Computed values

According to r²SCAN+rVV10, the V_Mn⁰ defect in Cu5 Mn1 Pt2 (#55) (supercell size: 32 atoms, reference: pure elements) (remark: doubtful: it includes the strain energy of another functional's geometry) has a formation enthalpy of 2.38 eV.
At the LAK level, Rh substituting for Si in Si2N2O (Cmc21) (1 in 12) shows a total magnetization of the cell of 1 μ_B and a maximum atom-resolved spin moment of 0.534 μ_B.
At the MS0 level, the V_Mg⁰ defect in Mg1 Pt3 (#139) (32-atom cell, Mg-rich growth conditions) (remark: doubtful: it includes the strain energy of another functional's geometry) shows a formation enthalpy of 3.51 eV.
According to WC, Ba2 Cu1 Li1 P2(112̄0) surface (#187) (d_slab = 8.6 Å) has a theoretical E_g (direct) of 0.941 eV.
According to r²SCAN+SOC, V substituting for Ta in TaNb3Mo (P-1) (1 in 6) (remark: doubtful: it includes the strain energy of another functional's geometry) has a substitutional energy of 0.28 eV.
According to HSE06 hybrid DFT, the Sb_As defect (4-fold site) in ordered CaNi₂P₀.₅As₁.₅ (#21) (sublattice concentration 1/9) has a density of states within about 0.4 eV of the Fermi energy of 0.415 states/eV per atom.
According to r2SCAN meta-GGA, As2 Au3 H3 La3 P1 (#146) has a ΔE_f of -0.92 eV atom⁻¹.
At the r2SCAN meta-GGA level, Ti8In (I4/mmm) shows a density of states within about 0.4 eV of the Fermi energy of 1.152 states/eV per atom.
According to DFT (PBEsol), Cu2 Pd1 Sn2 (#187) has a ΔE_f of -0.14 eV atom⁻¹.
According to DFT-LDA, the (010) surface of Si2CGe (C2/m) (7.0 Å film) has a density of states within about 0.2 eV of the Fermi energy of 0.140 states/eV per atom.
At the DFT (PBEsol) level, the Sb_Pt defect in Cs1 F6 H1 Pt1 (#5) (sublattice concentration 1/4) shows a total magnetization of the cell of 1 μ_B and a maximum atom-resolved spin moment of 0.267 μ_B.
At the HSE06 hybrid DFT level, Co3 Sc2 Si1 (#194) shows a density of states within about 0.4 eV of the Fermi energy of 0.404 states/eV per atom.
According to r²SCAN+rVV10, Fe1 Ge2 Mn1 Y1(100) surface (#119) (d_slab = 3.9 Å) (remark: doubtful: it includes the strain energy of another functional's geometry) has a surface energy σ of 1.70 J/m^2.
At the r2SCAN meta-GGA level, Cu1 Ta5 W4(110) surface (#123) (d_slab = 4.5 Å) shows a density of states within about 0.2 eV of the Fermi energy of 1.084 states/eV per atom.
At the HSEsol level, Cs1 S2 Se1 Ti1(110) surface (#2) (d_slab = 13.7 Å) shows an electron affinity (EA) of 3.38 eV.
At the r2SCAN meta-GGA level, D019 Ni₃Al(101̄0) surface (d_slab = 8.7 Å) shows a density of states within about 0.2 eV of the Fermi energy of 0.760 states/eV per atom, a spin polarization around the Fermi energy of -44.40 % and a maximum atom-resolved spin moment of 0.545 μ_B.